First-principles data

Q: What does the study of doping limits (r2SCAN+rVV10, against HSE06's band edges) give for Rb3K3Zn4Sn3Se13 [R3m]?
A: The n-type pinning energy below the CBM is 0.55 eV, the p-type pinning energy relative to the VBM is 0.29 eV and the lower of the two doping limits, each measured into the gap from its band edge is 0.29 eV.